| Crystal | Space group | Method | Elastic shear modulus [GPa] | Young's modulus (Y) [GPa] | Poisson ratio | Calculated density [g/cm³] | Bulk modulus (K) [GPa] | Universal elastic anisotropy (A_U) |
|---|---|---|---|---|---|---|---|---|
| Pt3MgO6 | No. 65 | r2SCAN | 78.3 | 209 | 0.34 | 10.5 | 212 | 1.4 |